Simulation summary

crystal & symmetry & method & result \\
\hline
SrWO₂N & No. 51 & r²SCAN & volumetric mass density 8.39 g/cc; E_coh per atom 6.25 eV per atom; total density of states (TDOS) at E_F 0.22 per eV per atom \\
Li2ZnGe3 & Pna21 & r²SCAN & volumetric mass density 4.87 g/cc; decomposition energy ΔE_d (compound minus competing phases) 32 meV atom⁻¹; E_coh per atom 2.94 eV per atom; total density of states (TDOS) at E_F 0.05 per eV per atom \\
BaAg₂GaAs & No. 107 & r2SCAN+rVV10 & volumetric mass density 7.27 g/cc; decomposition energy ΔE_d (compound minus competing phases) 76 meV atom⁻¹; E_coh per atom 3.46 eV per atom; total density of states (TDOS) at E_F 0.30 per eV per atom \\
MoGaB & I41/amd & r²SCAN & volumetric mass density 8.42 g/cc; decomposition energy ΔE_d (compound minus competing phases) 48 meV atom⁻¹; E_coh per atom 5.20 eV per atom; total density of states (TDOS) at E_F 0.22 per eV per atom \\